Task: estimate the optPBE-vdW result for the Ir_Si defect in orthorhombic SiSe₂ [Ibam] (on 1 of 12 sublattice sites).
Answer: net spin moment of the cell 1 μB and largest spin moment on one atom 0.406 μB

Q: What does r2SCAN give for the Mn_Cu defect in BaMgCu₂ [P6₃/mmc] (on 1 of 16 sublattice sites) (remark: doubtful)?
A: The net spin moment of the cell is 3.547 μB.

Q: What does r2SCAN give for the Tl_Hg defect in ordered Cd₀.₅Hg₀.₅Te [P3m1] (on 1 of 9 sublattice sites) (remark: doubtful)?
A: The net spin moment of the cell is 0.500 μB and the largest spin moment on one atom is 0.086 μB.

Task: estimate the rVV10 result for the Bi_S defect (site 2 of 2) in SiS₂ [P2₁/c] (on 1 of 24 sublattice sites).
Answer: net spin moment of the cell 1 μB and largest spin moment on one atom 0.304 μB

Task: estimate the PBEsol result for the Co_Zn defect in chalcopyrite-type ZnGeP₂ (on 1 of 8 sublattice sites) (remark: doubtful).
Answer: net spin moment of the cell 0.185 μB and largest spin moment on one atom 0.107 μB

Q: What does r²SCAN-L give for the Ga_Si defect in wadsleyite (Mg₂SiO₄) [Imma] (on 1 of 4 sublattice sites)?
A: The net spin moment of the cell is 1 μB and the largest spin moment on one atom is 0.510 μB.

Task: estimate the PBEsol+U+D3(BJ) result for the Cu_As⁰ defect in Mg₂CuAs₂O₈ [P1̄] (26 atoms per supercell) (remark: doubtful).
Answer: net spin moment of the cell 2 μB and largest spin moment on one atom 0.890 μB

Task: estimate the SOGGA11 result for the V_Mg⁰ defect in MgMnO₂ [C2/m] (32 atoms per supercell).
Answer: net spin moment of the cell 2 μB and largest spin moment on one atom 4.401 μB

Task: estimate the PBEsol result for Ga substituting for Cd (site 2 of 4) in Cd4Zn2S3Te3 [P3m1] (1 in 12) (remark: doubtful: the moment doesn't fit the electron count, so bands are partly filled on this k-mesh).
Answer: net spin moment of the cell 0.634 μB and largest spin moment on one atom 0.133 μB

Task: estimate the r2SCAN result for the Sc_Sn defect in ilmenite-type CaSnO₃ (doped with 12.5% scandium).
Answer: net spin moment of the cell 1 μB and largest spin moment on one atom 0.160 μB

Q: What does r²SCAN+rVV10 give for Pb substituting for In in Ag2InAlTe4 [I-4] (1 in 5)?
A: The net spin moment of the cell is 0.980 μB and the largest spin moment on one atom is 0.106 μB.

Task: estimate the SCAN+rVV10 result for the V_Zn⁰ defect (site 4 of 4) in Mg₂Zn₄S₃Se₃ [Cm] (24 atoms per supercell) (remark: doubtful: the moment doesn't fit the electron count, so bands are partly filled on this k-mesh).
Answer: net spin moment of the cell 1.664 μB and largest spin moment on one atom 0.298 μB

Q: What does r2SCAN give for the Sc_Cu defect (site 2 of 2) in Cu₃Nb₂O₈ [P1̄] (doped with 8.33% scandium) (remark: not the ground state)?
A: The net spin moment of the cell is 10 μB and the largest spin moment on one atom is 0.676 μB.

Q: What does LDA+U give for the Pb_Na defect (8-fold site) in Na₂UTeO₇ [Ama2] (on 1 of 8 sublattice sites) (remark: doubtful: the moment doesn't fit the electron count, so bands are partly filled on this k-mesh)?
A: The net spin moment of the cell is 0.701 μB and the largest spin moment on one atom is 0.125 μB.

Task: estimate the TM result for the V_Zr⁰ defect in ZrFeZn₄ [F4̄3m] (24 atoms per supercell) (remark: doubtful: the cell isn't fully relaxed).
Answer: net spin moment of the cell 4.334 μB and largest spin moment on one atom 2.013 μB

Q: What does rVV10 give for the Mn_Bi defect in α-Bi₂Te₃ (on 1 of 14 sublattice sites)?
A: The net spin moment of the cell is 4 μB and the largest spin moment on one atom is 3.916 μB.